First-principles data

- beta-Ga2O3 (C2/m), (H_{i}–Mg_{Ga}) defect complex, charge +1, spin 1/2, on the Ga site with 6 O at a mean 2.00 Å, about C1 symmetry, nucleus: Mg with 6 O at 1.97 to 2.18 Å, part of the defect, 2.13 Å from the atom with the most spin: DD-PBE0 on HSE06 geometries (remark: the isotropic part lacks core polarization) isotropic ²⁵Mg hyperfine coupling a 2.16 MHz, axial ²⁵Mg hyperfine coupling b (A∥ = a + 2b) -0.30 MHz
- amorphous In-Ga-Zn oxide (In:Ga:Zn = 2:2:1), O atom (bonded to 2 In and 1 Ga at 1.86 to 2.15 Å), defect-free, quenched sample 1: LAK on r2SCAN geometries (remark: such values missed their lab check; a learned potential made the glass) quadrupole coupling C_Q of ¹⁷O 2.47 MHz
- tetragonal (P42/nmc) ZrO2:Sr with Sr at a cation-site fraction of 3.12% and compensating V_O at an O-site fraction of 1.56%, clamped to the polar phase's (001) plane at -1% biaxial strain, in its own lowest orientation, one quasi-random Zr31SrO63 cell: r2SCAN+rVV10 (remark: not checked against measurements) mean optical permittivity 5.03
- dissociative attachment of a free electron to InH3 (gas phase, products InH2⁻ and H): B2GP-PLYP-D3(BJ)//ωB97X-D3(BJ) (remark: not checked against measurements) thermochemical threshold energy at 0 K 1.63 eV
- ligand-exchange pathway from PtCl2(CO)2 + Zn(C2H5)2 to Pt(C2H5)Cl(CO)2 + Zn(C2H5)Cl in the gas phase: r2SCAN-D4//ωB97X-D3(BJ) (remark: not checked against measurements) reaction enthalpy at 298 K -107.3 kJ/mol
- two-dimensional GeSe monolayer with the SnS-type lattice, at -2% biaxial strain, relaxed from a polar start: PBEsol with spin-orbit coupling (remark: not checked against measurements) valence band maximum relative to the vacuum above (at 0.80 of the way from Γ to X) -3.946 eV, conduction band minimum relative to the vacuum above (at 0.81 of the way from Γ to Y) -3.454 eV
- the gas-phase dissociative ionization e⁻ + AsH2I → AsHI⁺ + H + 2 e⁻: ωB97M-V//ωB97X-D3(BJ) (remark: not checked against measurements) thermochemical threshold energy at 0 K 11.42 eV
- silanol-terminated SiO2 (α-cristobalite, (101) face) with 4.9 single ≡Si–OH sites per nm², Hf atom (in C4H13HfN2O; bonded to 2 N and O, and to 2 O of the surface) of the adsorbed product of the step O-Hf(C5H5)(NMe2)2* + H2O → O-Hf(NMe2)2(OH)* + CpH (earlier: HfCp(NMe2)3 binds at O-H and loses NMe2 as HNMe2), coverage 0.61 per nm²: HSE06 ΔSCF on r2SCAN+rVV10 geometries (remark: not checked against measurements; the product may have lower forms; less sure for a transition metal in a compound) core-level Hf 4f7/2 binding-energy shift (relative to Hf bonded to 3 N and 5 C in gaseous HfCp(NMe2)3) 1.44 eV
- a-HfO2 functionalized with OH at 6.7 groups/nm², surface O atom (bonded to 2 H and Hf; donating an H bond to O; 0.1 Å below the adsorbate-free surface's top heavy atom) beside reacted SiCl4 (split into Cl3Si (on O) and Cl (on Hf)), coverage 0.84 per nm²: r2SCAN ΔSCF on r2SCAN+rVV10 geometries (remark: its lab check passed, but had no case like this; one small patch, and a learned potential made the glass; other products may be lower) core-level O 1s binding energy (from the vacuum level of the adsorbate-free surface, calibrated to one measured line) 538.91 eV, core-level O 1s binding-energy shift (relative to the substrate's own line) 4.56 eV, initial-state part of the O 1s shift (relative to the substrate's own line) 2.54 eV, final-state (screening) part of the O 1s shift (relative to the substrate's own line) 2.02 eV
- nitrogen incorporated in place of oxygen in an amorphous Ga-Zn-O network (Ga-to-Zn ratio of 1 to 5): HSE06 (remark: a learned potential made the glass; not checked against measurements, and a related check on crystals missed) standard deviation over sites of the transition level (+1/-1) 0.35 eV, standard deviation over sites of the transition level above valence band (+1/-1) 0.36 eV
- gaseous VS⁺, cation of: vanadium monosulfide: ωB97M-V//ωB97X-D3(BJ) (remark: spin-contaminated) ground-state spin multiplicity 3
- clean Cu(111) surface, reaction Zr(NMe2)4 → Zr(NMe2)3* + NMe2* (Zr(NMe2)4 = tetrakis(dimethylamido)zirconium) at a full inhibitor layer of acetylacetone (enol) (bound by Hacac → C5H7O2* + ½ H2; 2.7 per nm²), 1.48 nm² cell, gas at 10 Pa: transition-state theory on r2SCAN+rVV10 (remark: not checked against measurements; a higher saddle may lie on the way; from a constrained structure, not a true saddle; the inhibitors move aside, over an unknown barrier; with estimated vibrations) log10 of the prefactor of the reaction from the adsorbed state in s⁻¹ (250 °C) 9.2, log10 of the rate constant of the reaction from the adsorbed state in s⁻¹ (250 °C) -0.8
- single O atom inserted into amorphous Ti35Si22N43, in one cell, at the most stable site, with nearby atoms Ti 1.94, Ti 1.98, Ti 2.05, Ti 2.39 Å away, without zero-point energy: r²SCAN (remark: not checked against measurements; a learned potential made the glass) solution energy at the most stable site (per atom, from triplet O2 gas) -3.93 eV
- short-circuited IrO2(100)/Hf0.5Zr0.5O2(001)/IrO2(100) capacitor with a polar Pca2_1 film and O-terminated electrodes, 8 cation planes thick, ordered alloy, rutile IrO2 strained to fit the film, abrupt single-domain model, polarization counted from cubic fluorite, polarized from bottom to top, with one O moved from the film's outermost layer into the electrode at the bottom interface, one per 79 Å², neutral cell, planes counted from the interface that the polarization points away from: r2SCAN+rVV10 (remark: not checked against measurements; the defect is spread over several sites; the film became distorted at an interface) out-of-plane polar cation-anion offset in cation plane 2 0.12 Å, out-of-plane polar cation-anion offset in cation plane 3 0.19 Å, out-of-plane polar cation-anion offset in cation plane 4 0.20 Å, out-of-plane polar cation-anion offset in cation plane 5 0.20 Å, out-of-plane polar cation-anion offset in cation plane 6 0.20 Å, out-of-plane polar cation-anion offset in cation plane 7 0.19 Å
- Ba-doped m-HfO2 (P21/c), 6.25 cat% Ba, with 3.12% compensating O vacancies, stress-free, one quasi-random Hf30Ba2O62 cell: r2SCAN+rVV10 effective coordination number of Ba 6.2, mean bond length of Ba 2.581 Å, effective coordination number of Hf 6.4, mean bond length of Hf 2.115 Å, effective coordination number of O 3.2, mean bond length of O 2.120 Å
- the reaction C2H2* → CHC* + H* on Si-terminated CoSi2(111): optB88-vdW//rev-vdW-DF2 (remark: the same calculation in rev-vdW-DF2 missed its lab check) activation barrier from the adsorbed reactant 1.74 eV, energy of the transition state relative to the gas-phase reactant -0.66 eV
- thermal ALD of MoSi2 on Si-terminated tetragonal MoSi2(112) from MoBr4, then SiH3CH3, doses: 10 Pa for 2 s then 100 Pa for 10 s, with 5 s purges: a mean-field microkinetic model on rev-vdW-DF2 (worse than guessing on published processes) (remark: this model missed its lab check; growth from the precursor alone may be false; some by-products' volatility is assumed; saturation is unsure, as dense layers rebuild the surface; self-limited growth, with solid C favoured; the amount may depend on the film's assumed reach) net Mo growth per cycle (400 °C) 11 atoms/nm², net Si growth per cycle (400 °C) 22 atoms/nm²
- diamond cubic Si, point defect O_{Si}, charge -1, C2v symmetry: PBEsol at r2SCAN's lattice mean distance from O to 2 Si neighbours (for the defect's O, 64-site cell, one k-point) 1.690 Å
- all-amorphous Al2O3-on-SiO2 stack, O atom (bonded to 1 H at 0.98 Å, 1 Si at 1.67 Å and 1 Al at 1.95 Å; bonded to the added H; 1.0 Å into the amorphous Al2O3 from the interface) at an O vacancy with added H (charge +3; 1.9 Å into the amorphous Al2O3 from the interface) in a stack: r2SCAN ΔSCF on HSE06 geometries (remark: atoms' shifts narrowly missed their lab check; one small model of the interface; includes a wider rearrangement of the stack; atoms move off their sites; the passivant doesn't stay bonded at the defect) core-level O 1s binding-energy shift (relative to the same atom without the defect) 2.99 eV
- *AlBrCl2 → *AlCl2 + *Br on Al3Ta(110) (Al-terminated): RPBE//rev-vdW-DF2 activation barrier from the adsorbed reactant 0.38 eV, energy of the transition state relative to the gas-phase reactant -1.09 eV
- clean, distorted cubic TaN(100) surface, reacted XeF2 (split into Xe (on Ta) and 2 × F (on Ta)), coverage 0.65 per nm²: r2SCAN on r2SCAN+rVV10 geometries (remark: the thin slab distorts; the surface is metastable, as it has a lower form; other products may be lower) work function with the adsorbate 3.57 eV
- the reaction HCHO* → HCO* + H* on Ni-terminated δ-Ni2Si(100) (axes b < a < c): optB88-vdW//rev-vdW-DF2 (remark: the same calculation in rev-vdW-DF2 missed its lab check) activation barrier from the adsorbed reactant 0.40 eV, energy of the transition state relative to the gas-phase reactant -0.69 eV
- CO on defective single-layer MoS2 (unsupported), with 1 in 16 S sites of the top S layer vacant, coverage 0.72 per nm², intact: ωB97M-V//r2SCAN+rVV10 (remark: not checked against measurements; not fully relaxed) adsorption energy (negative if bound) -1.05 eV
- TiO2 glass, one Ne atom, at one cell's bottleneck, in a ring of 7 Ti and 7 O atoms, centred 1.62 Å from the nearest atom of the undisturbed glass, closest contact Ne to O 2.18 Å: r2SCAN+rVV10 (remark: not checked against measurements; a learned potential made the glass; bonds of the glass change; the barrier is only a lower bound for its path) barrier to permeation (highest point of the easiest path through the glass, relative to the free gas) 1.96 eV, barrier to diffusion (highest point of the easiest path through the glass, relative to the lowest site) 1.78 eV, zero-point correction to the barrier to permeation 0.04 eV